Computed values

SiCl4 adsorbed on Ru/Si-terminated CsCl-type RuSi(110) precovered with 14.4 Si per nm², 0.97 nm² cell | rev-vdW-DF2 | Bader net charge Q_ads: -0.04 e | work-function difference between the surface with and without the adsorbate: -0.05 eV | highest harmonic vibrational frequency of the adsorbate: 593 cm^-1
cubic yttrium oxide, Bi replacing Y (BiY), Y site with 6 O ligands, mean bond length 2.28 Å, net spin moment 0 μB when the charge is +2 and 1 μB when it is +1 | DD-r²SCAN + one-dimensional multiphonon theory with HSE06 coupling (remark: one charge is never the lowest (negative U); the host also self-traps holes; such values missed their lab check badly, and real capture can be far faster) | direct nonradiative multiphonon hole capture cross section at room temperature, initial charge state +1: 2.7e-23 cm²
H_i in the interface region of Al2O3 on As-terminated GaAs(001), within the GaAs layer, 1.0 Å from GaAs–Al2O3 interface 2 at that layer's lower (001) face, As termination, bonding to 1 As at net charge +1 and 1 As at -1 | HSE06 hybrid DFT (remark: one site in one model) | M_tot (spin) for charge state 0: 1 μ_B | d(H–As), shortest bond of the H atom, q = 0: 1.524 Å | IAO atomic charge of H for the defect in charge state 0: 0.01 e | highest Hirshfeld atomic spin density, on As, q = 0: 0.30 μ_B
reaction CO* → C* + O* on Si-terminated NiSi2(111) precovered with 7.8 CO per nm², surface cell area 1.15 nm² | harmonic transition-state theory on RPBE//rev-vdW-DF2 (remark: the surface itself rearranges; an adsorbed state may be short-lived; the layer has a lower arrangement that the search missed; the layer is metastable; the reactant is unbound in this method, so this means little) | log10(k_f/s⁻¹) at 200 °C: -0.6 | log10(k_f/s⁻¹) at 300 °C: 1.9 | log10(k_f/s⁻¹) at 400 °C: 3.6
amorphous In-Zn oxide (In:Zn = 1:3), O atom (bonded to 2 In and 2 Zn; to 1 In and 3 Zn without the defect; 2.81 Å from the defect) at an O vacancy holding one H (charge -1; as H on metal; the missing O was bonded to 1 In and 3 Zn; nearest metals Zn at 1.9 Å, Zn at 2.1 Å, Zn at 2.1 Å, In at 2.2 Å and Zn at 3.1 Å) | HSE06 on r²SCAN geometries (remark: such values missed their lab check; a learned potential made the glass; it may ionize in a larger cell; metals trap two of the electrons, and in HSE06 such forms are almost never as stable as charge +1) | ¹⁷O C_Q: -3.14 MHz
the reaction Ru(CH3C(O)CHC(CH2)O)(acac)* → Ru(acac)* + CH3C(O)CHC(CH2)O* on Al/Ru-terminated RuAl(110), acac: acetylacetonate | r²SCAN+rVV10//rev-vdW-DF2 (remark: the same calculation in rev-vdW-DF2 missed its lab check; DFT didn't follow the whole path; the slab's lower magnetic state isn't used) | E_TS − E_IS, with the adsorbed reactant as initial state: 1.46 eV
amorphous GaZnO_x (Ga/Zn = 1/1), O atom (bonded to 2 Ga and 2 Zn; to 1 Ga and 3 Zn without the defect; 3.33 Å from the defect) at interstitial H (charge +1; as a hydroxyl; nearest metals Zn at 2.5 Å, Ga at 2.5 Å, Ga at 2.5 Å, Ga at 2.6 Å and Zn at 2.8 Å) | r2SCAN meta-GGA (remark: such values missed their lab check; a learned potential made the glass; includes a lasting rearrangement of the glass) | ¹⁷O C_Q: 2.95 MHz | EFG asymmetry parameter η: 0.41
Pt_1 on Al(110) | transition-state theory on r²SCAN+rVV10 (remark: this method missed its lab check on barriers; the adatom is metastable, as it's lower once it enters or rearranges the surface; the prefactor is assumed, and may be tenfold off) | per-path rate constant for adatom exchange with a surface atom at 25 °C: 700 s⁻¹ | per-path rate constant for adatom exchange with a surface atom at 100 °C: 56000 s⁻¹ | per-path rate constant for adatom exchange with a surface atom at 250 °C: 8.1e+06 s⁻¹ | per-path rate constant for adatom exchange with a surface atom at 400 °C: 1.3e+08 s⁻¹
substitutional hydrogen on an oxygen site, H_O, in amorphous indium tin zinc oxide (In:Sn:Zn = 3:1:2), averaged across sites | HSE06 (relaxed in HSE06) + transition-state theory with r²SCAN prefactors (remark: a learned potential made the glass; not checked against measurements; only 6 of 12 sites gave a value; in r2SCAN it would probably ionise first at some sites) | log10(k/s⁻¹) of the lowest-barrier metal-to-metal H hop at 100 °C, q = +1: -4.0 | log10(k/s⁻¹) of the lowest-barrier metal-to-metal H hop at 250 °C, q = +1: 0.9 | log10(k/s⁻¹) of the lowest-barrier metal-to-metal H hop at 400 °C, q = +1: 3.6
ordered InAs0.25P0.75 [P-43m], Te replacing P (TeP), chemically ordered alloy | r²SCAN+rVV10 with HSE06 band edges (remark: this method missed its lab check) | upper limit of the stable charge-state range: 1 e | lowest stable charge state q: 0.00 e
bixbyite-phase In2O3(111) after hydroxylation, with 3.4 OH/nm² in bridging positions, Zn atom (in HOZn; bonded to O, and to 2 O of the surface) of the adsorbed product of the step O-ZnEt* + H2O → O-Zn(OH)* + C2H6 (earlier: ZnEt2 binds at O-H and loses Et as C2H6), 0.56 nm⁻² coverage | r²SCAN+rVV10 (remark: the product may have lower forms) | d_Zn-O: 1.82 Å | Zn–O(surf) bond length: 1.91 Å | Δz above the uppermost heavy atom of the adsorbate-free surface: 1.3 Å
wurtzite GaN [P63mc], Be on Ga's site next to Fe on Ga's site, charge -1, spin 5/2, about C1 symmetry, nucleus: Ga with 4 N at 1.94 to 1.96 Å, 3.24 Å from the atom with the most spin | DD-PBE0 on HSE06 geometries | e²qQ/h for ⁶⁹Ga: 2.39 MHz | ∫(ρ↑ − ρ↓) dV over the atom's Voronoi cell: 0.009 electrons
amorphous In-Ga-Zn oxide (In:Ga:Zn = 4:1:1), In atom (bonded to 5 O; 3.30 Å from the defect) at interstitial H (charge -1; as a hydroxyl; nearest metals In at 2.6 Å, In at 2.7 Å, In at 2.8 Å, Zn at 3.2 Å and In at 3.2 Å) | r2SCAN meta-GGA (remark: not checked against measurements; a learned potential made the glass; it may ionize in a larger cell; metals trap two of the electrons, and in HSE06 such forms are almost never as stable as charge +1; without the cell's charged background, about 0.2 eV higher per unit of positive charge; with the core hole its sign may differ) | initial-state In 1s core-level shift (CLS) from the mean In binding energy in the defect-free film: 0.01 eV | In 1s binding energy shift in the initial-state approximation, relative to the same atom without the defect: 0.13 eV
perovskite BaTiO3 with 1 Sr for Ba and 1 Hf for Ti in 8 formula units, one quasi-random cell, stress-free, space group R3m, pseudocubic axes a ≤ b ≤ c | DFT-LDA (remark: the same calculation in PBEsol on the r2SCAN+rVV10 structure missed its lab check) | clamped-ion permittivity ε_∞,a: 5.91 | ε^∞_bb: 5.91 | optical dielectric constant along the c axis: 5.91
formation of solid MoSi2 from MoBr4(g) and 6 SiH2I2(g) with release of SiBr4(g), 3 SiI4(g) and 6 H2(g) | optB88-vdW//rev-vdW-DF2 (remark: this method missed its lab check, putting depositions too far uphill) | electronic energy change of the reaction, ΔE: -3.32 eV | reaction free energy ΔG(T = 200 °C, p_i = 1 bar for each gas): -4.14 eV | reaction free energy ΔG(T = 300 °C, p_i = 1 bar for each gas): -4.28 eV | reaction free energy ΔG(T = 400 °C, p_i = 1 bar for each gas): -4.43 eV
Al(CH3)2Cl adsorbed on Al-terminated Al3Ta(110) precovered with 7.2 Br per nm², surface cell area 1.4 nm² | optB88-vdW//rev-vdW-DF2 (remark: the same calculation in rev-vdW-DF2 missed its lab check on clean surfaces; the surface itself rearranges; the layer rearranges into a lower form than its reference; may include a further rebuilding of the surface; it binds differently on the clean surface) | change in adsorption energy relative to the clean surface (positive = weaker binding): 0.80 eV
reaction CoCp(CO)2* → CoCp(CO)* + CO* on Si-terminated CoSi2(111) precovered with 5.4 CH3 per nm², surface cell area 1.49 nm² | RPBE//rev-vdW-DF2 (remark: the surface itself rearranges) | transition-state energy relative to the gas-phase reactant: 1.02 eV | difference in gas-referenced transition-state energy between the covered and clean surfaces (covered − clean): -0.08 eV
amorphous Nb2O5 network, reaction Nb-O + HF → Nb-F + H-O of one molecule with one Nb-O bond, averaged over 3 representative bonds | r²SCAN on r²SCAN+rVV10 geometries (remark: the same calculation in r2SCAN+rVV10 missed its lab check on reaction energies; a learned potential made the glass; the search is unsure in glasses with a metal; many such bonds gave no path; at some sites the attacked bond doesn't fully break) | ΔE_r with respect to the isolated gas molecule and the empty glass host (exothermic if < 0): -0.30 eV
H-terminated Ge(111) (one H per surface Ge atom), etch step (*Ge)SiH2Cl + HF(g) → *GeH + SiH2ClF(g) (HF breaking the last Si-Ge back bond), 1.25 nm² surface cell | r²SCAN+rVV10 (remark: not checked against measurements) | pre-reaction adsorption energy (negative = favorable): -0.25 eV | net energy change from isolated reactants to isolated products: -0.96 eV | reaction energy from separated reactants to adsorbed products: -1.16 eV | E_des of the gaseous product: 0.20 eV
Al3Ru2 [I4/mmm], Ni replacing Ru (NiRu) | r2SCAN meta-GGA | Bader charge on Ni: -1.45 e | magnetic moment on the Ni atom: 0 μ_B | defect relaxation volume: -2.2 Å3 | minimum Ni-Al distance: 2.51 Å | minimum Ni-Ru distance: 2.93 Å
an extra Ir atom in organosilicate glass (SiCOH) with CH2 as a quarter of its bridges, charge -1, mean over cells' lowest sites | r2SCAN meta-GGA (remark: the glass is a bond-switching model) | Bader charge on the Ir atom: -1.12 e | N↑ − N↓: 0.0 μ_B
anatase titanium dioxide [I41/amd], N-N pair (NO–NO), charge +1, spin 1/2, about Cs symmetry, nucleus: Ti with 4 O at 1.88 to 1.93 Å and 2 N at 1.93 to 2.09 Å, 2.09 Å from the atom with the most spin | PBEsol on HSE06 geometries (remark: this charge is never the stable one) | ∫(ρ↑ − ρ↓) dV over the atom's Voronoi cell: 0.043 electrons
Os [P63/mmc], in shear on (0001) along [2-1-10], other stresses relaxed | r2SCAN meta-GGA (remark: not checked against measurements; in r2SCAN an instability sets in before the peak) | engineering shear strain γ at the ideal shear strength: 15.6 %
interface-adjacent H interstitial in the Si3N4/GaN(1-100) heterostructure, in GaN, 2.2 Å from interface 2, +1 charge state attached to 1 N, -1 charge state attached to 3 Ga | HSE06 hybrid DFT (remark: one site in one model; one charge is only metastable; its rebonding leaves an atom further out short of a bond; the defect moves or rebonds away from this site; the H stays a proton, with its electrons on the stack's own atoms; this method missed its lab check) | Fermi level position above the GaN VBM where the stable charge state changes between +1 and 0: 3.23 eV | E_C − E_t (+1/0, GaN): -0.02 eV | thermodynamic charge-state transition energy (+1/0) measured from the valence band top of amorphous Si3N4: 2.24 eV | trap depth below the conduction band of amorphous Si3N4, +1/0 transition: 2.21 eV
interstitial H near the interface of Al2O3 on Si(001), 1.0 Å into the amorphous Al2O3 from interface 2, the lower (001) face of Si against Al2O3, bonded to 1 O at charge +1, bonded to 1 Si at charge -1, Fermi level at the VBM of Si, against H2 molecules | r2SCAN meta-GGA (remark: one site in one model; its rebonding leaves an atom further out short of a bond; not checked against measurements) | defect formation energy E_f for q = 0: 1.47 eV
In-Ga-Zn oxide (amorphous, 1:4:1 metal atomic ratio), In atom (neighbours O at 2.10, 2.15, 2.21 and 2.58 Å; nearest metal Ga at 2.98 Å; 3.49 Å from the defect) with the most spin in its sphere at an O vacancy holding one H (charge 0; as H on metal; the missing O was bonded to 3 Ga and 1 Zn; nearest metals Ga at 1.7 Å, Ga at 1.9 Å, Ga at 2.5 Å, Zn at 2.7 Å and Ga at 3.6 Å) | HSE06 on r²SCAN geometries (remark: not checked against measurements; a learned potential made the glass; it may ionize in a larger cell; this method's Ga and In couplings were 30 to 70% too small in two measured radicals; the isotropic part lacks core polarization; this form is never the stable one in HSE06) | isotropic ¹¹⁵In HFCC: 6739 MHz | A_min(¹¹⁵In) (hyperfine principal value of smallest magnitude): 6666 MHz | principal ¹¹⁵In hyperfine coupling constant of intermediate magnitude: 6675 MHz | largest-magnitude principal value of the ¹¹⁵In hyperfine tensor: 6876 MHz
substitutional aluminum (Al_In) with additional fluorine near the a-HfO2/a-In2O3 heterointerface, depth in a-In2O3 = 6.7 Å, relative to interface 1 | r2SCAN meta-GGA (remark: one site in one model; includes a wider rearrangement of the stack; not checked against measurements) | ΔE of the passivation reaction with F2 molecules as reference, E_F = midgap of a-In2O3 (ΔE < 0 exothermic): -2.49 eV | energy change on passivation from HF, evolving 1/2 H2, with the Fermi level at midgap of amorphous In2O3 (exothermic < 0): 0.33 eV
H-covered 4H-SiC(000-1) with bilayer steps, reaction H(g) + H* → H2(g) (abstraction by a radical) at a surface Si atom at a step's edge, 2.62 nm² cell | r²SCAN+rVV10 (remark: not checked against measurements) | reaction energy from separated reactants to adsorbed products, before desorption: -0.83 eV | energy required to desorb the gaseous product: 0.06 eV
gas-phase reaction HfCp2Cl2 + Si(NH2)4 → Hf(NH2)Cp2Cl + SiCl(NH2)3, second reactant: a molecular model of an amino group; surface modeled: silicon nitride | ωB97X-D3(BJ) | 298 K reaction entropy at 1 bar: 25.3 J/(mol K) | ΔZPE_rxn: -3.4 kJ/mol
gaseous TaFCl4, name: tetrachlorofluorotantalum | G0W0@ωB97X-D3(BJ)//ωB97X-D3(BJ) (remark: not checked against measurements) | BE of occupied level 13 (levels counted from the highest, degeneracies grouped): 36.2 eV
amorphous InGaZnO4 with 6.9 OH per nm², band of the O-H stretch of hydrogen-bonded OH bonded to Ga and In (one mode per cell) at the reacting site before the step O-H* + O-AlMe2* → (O)2AlMe* + CH4 (earlier: AlMe3 monomer binds at O-H and loses Me as CH4), 1.2 nm² cell | r²SCAN+rVV10 (remark: such values missed their lab check in r2SCAN+rVV10; one small patch, and a learned potential made the glass; noisy force constants) | harmonic frequency: 3444 cm^-1 | harmonic freq. (deuterated, H → D): 2512 cm^-1
unfunctionalized NiAl(110), ordered monolayer of the alcohol C12H26O (R-OH → RO* + ½ H2, R = dodecyl), 2-molecule cell, 3.46 molecules/nm² | rev-vdW-DF2 (remark: this kind of calculation missed its lab check) | SAM thickness (uncoated surface's top atom to molecules' top atom, H atoms excluded): 11.4 Å